Calculated properties

[PBE+D3] In4AlPAs4 [R3m, no. 160], (11-20) surface plane, film thickness 4.3 Å: CBM depth below vacuum = 3.4 eV
[r2SCAN meta-GGA] InAl2Sb3 [I-4m2, no. 119], (100) surface plane, film thickness 11.1 Å: CBM depth below vacuum = 4.1 eV
[DFT (PBEsol)] SnO2 [P3_221, no. 154], (0001) surface plane, film thickness 12.5 Å: CBM depth below vacuum = 5.8 eV; vs measured: SnO2 (P42/mnm): electron affinity = 4.8 eV
[HSE03] TlBiSe2 [R-3m, no. 166], (11-20) surface plane, film thickness 10.8 Å: CBM depth below vacuum = 4.3 eV
[optB88-vdW] Cd2HgSeTe2 [P3m1, no. 156], (11-20) surface plane, film thickness 9.0 Å: CBM depth below vacuum = 4.5 eV
[LDA+SOC] WSSe [R3m, no. 160], 2D sheet, layer count 1 (remark: doubtful): CBM depth below vacuum = 4.4 eV
[HSE06@PBE] Na4ZrCO6 [C2, no. 5], (100) surface plane, film thickness 4.7 Å: CBM depth below vacuum = 1.5 eV
[HSE06 hybrid DFT] Tl2O [R-3m, no. 166], 2D sheet, layer count 1: CBM depth below vacuum = 3.8 eV
[PBEsol+D3(BJ)] CdZnO2 [Pmn21], (100) surface, 6.8 Å film: CBM depth below vacuum = 4.7 eV
[HSE06+D3(BJ)] rhombohedral Sb2Se3 [R-3m, no. 166], 2D sheet, 2 ML (remark: doubtful: the step to a band edge, which was taken from another method's bands, may not hold here): CBM depth below vacuum = 4.9 eV; vs measured: Sb2Se3 (Pnma): electron affinity = 4.15 eV
[DFT (PBE)] kesterite Ag2ZnSiSe4, (100) surface plane, film thickness 6.0 Å: CBM depth below vacuum = 4.0 eV
[DFT-LDA] TaNSe [P2_1/c, no. 14], (010) surface plane, film thickness 5.7 Å: CBM depth below vacuum = 5.8 eV
[WC] K2BrI [P4/mmm, no. 123], (110) surface plane, film thickness 11.9 Å: CBM depth below vacuum = 1.4 eV
[HSE06@PBE] wurtzite AlN [P63mc], (10-10) surface, 10.8 Å film: CBM depth below vacuum = 2.6 eV; vs measured: AlN (wurtzite, P63mc): electron affinity = 1.9 eV (298 K)
[DFT-LDA] In3Ga3Se2Te4 [Cm, no. 8], 2D sheet, layer count 1 (remark: doubtful): CBM depth below vacuum = 4.2 eV
[WC] HfTiO4 [P2_1/m, no. 11], (010) surface plane, film thickness 7.3 Å: CBM depth below vacuum = 4.0 eV